compound	space group	case	method	remark	substitutional energy [eV]
Ce1 Mo6 S8	R-3, #148	Nb_Mo, 1 in 12	SevenNet-l3i5 (machine-learned potential)	-	-0.75
As2 F12 Zn1	P-1, #2	Cl_F (site 6 of 6), 1 in 36	r²SCAN+D3(BJ)	doubtful: it includes the strain energy of another functional's geometry	2.24
Ir1 Sc6 Te2	P31m, #157	Se_Te, 1 in 12	HSE06	-	-0.97
B1 K2 Li1 O3	P1, #1	P_O (site 3 of 3), 1 in 18	PBEsol	-	5.86
Ru5Rh2Al7	P2/m	Cu substituting for Rh, 1 in 4	MACE-MPA-0 (machine-learned potential)	-	1.31
N1 Sr3 Zn1	R-3m, #166	Al_Zn, 1 in 7	HSE06	-	-0.12
Pt3Bi2Se2	I213	Sn substituting for Pt, 1 in 12	PET-OMat-S (machine-learned potential)	-	1.05
Cu1 S1 Tl1	P4/nmm, #129	Pd_Cu, 1 in 8	optB88-vdW	doubtful: it includes the strain energy of another functional's geometry	0.25